Calculated properties

monoclinic Al3As4Ga4P3 [Cm], point defect Hg_Al (next to 2 As and 2 P), sublattice concentration 1/6 / HSE06 (remark: doubtful) / net spin moment of the cell 0.000 μB / largest spin moment on one atom 0.000 μB
γ-indium monoselenide, point defect Ta_In (site 2 of 2), sublattice concentration 1/14 / BEEF-vdW / net spin moment of the cell 2.001 μB / largest spin moment on one atom 1.065 μB
L12 Pd3Sn, point defect Mo_Sn, sublattice concentration 1/8 / optB88-vdW (remark: doubtful: the moment doesn't fit the electron count, so bands are partly filled on this k-mesh) / net spin moment of the cell 1.486 μB / largest spin moment on one atom 0.850 μB
orthorhombic ordered Sc0.625In0.25Al0.125N [C222], neutral point defect V_Sc (site 1 of 4), supercell of 48 atoms / r²SCAN (remark: doubtful: the moment doesn't fit the electron count, so bands are partly filled on this k-mesh) / net spin moment of the cell 1.692 μB / largest spin moment on one atom 0.234 μB